DFT results

r2SCAN run on chalcopyrite zinc germanium arsenide, Se substituting for Zn, 1 in 16 finished: substitution energy E_sub = 2.8 eV
PET-MAD-S 1.6 (machine-learned potential) run on Y3Ir2AgIn3 (P31m), Zn substituting for Ir, 1 in 6 finished: substitution energy E_sub = 0.4 eV
r²SCAN+rVV10 run on Pd6CuIn (P4/mmm), Pt substituting for Pd (next to 2 Cu, 2 In and 8 Pd), 1 in 24 finished: substitution energy E_sub = 0.0 eV
MACE-MPA-0+D3(BJ) (machine-learned potential) run on ordered Sn0.375Ge0.375Si0.25 (Pmm2), Mn substituting for Si (next to 2 Ge and 2 Sn), 1 in 8 finished: substitution energy E_sub = 1.1 eV
r2SCAN run on Ta2Co (I4/mcm), Sn substituting for Co, 1 in 8 finished: substitution energy E_sub = 1.4 eV
PET-OMat-S (machine-learned potential) run on SrPtAl6 (P4/mmm), Pd substituting for Pt, 1 in 4 finished: substitution energy E_sub = 0.7 eV
MACE-MPA-0 (machine-learned potential) run on Mn2Co5Ni (I4/mmm), Li substituting for Mn, 1 in 8 finished: substitution energy E_sub = 0.7 eV
PBEsol run on Ba2Pd4SnSb3 (C222), Pt substituting for Pd (site 2 of 3), 1 in 12 finished: substitution energy E_sub = 0.1 eV
LDA run on Sb2Se2Te (R3m), Br substituting for Se (6-fold site), 1 in 14 (remark: doubtful: it includes the strain energy of another functional's geometry) finished: substitution energy E_sub = -0.1 eV
HSE06 run on YScCS (R3m), N substituting for C, 1 in 13 (remark: doubtful: it includes the strain energy of another functional's geometry) finished: substitution energy E_sub = -2.6 eV
optB88-vdW run on Ta2WMoSe8 (P-6m2), Sb substituting for Se (site 2 of 4), 1 in 32 (remark: doubtful: it includes the strain energy of another functional's geometry) finished: substitution energy E_sub = 2.1 eV
MACE-MPA-0 (machine-learned potential) run on Zr3AlC2 MAX phase, Cr substituting for Al, 1 in 6 finished: substitution energy E_sub = 1.9 eV
PBEsol run on V4FeGe3 (C2/c), Os substituting for Fe, 1 in 4 finished: substitution energy E_sub = 0.4 eV
HSE06 run on TaVW4Mo2 (P-4m2), Nb substituting for Ta, 1 in 4 finished: substitution energy E_sub = 0.1 eV
r2SCAN run on CuSbSnS4 (Imma), P substituting for Sb, 1 in 4 (remark: doubtful: this method may have relaxed the cell to another structure than the given one) finished: substitution energy E_sub = 0.6 eV
r2SCAN run on LaPt3Sn (P2), Bi substituting for Sn, 1 in 6 finished: substitution energy E_sub = 0.9 eV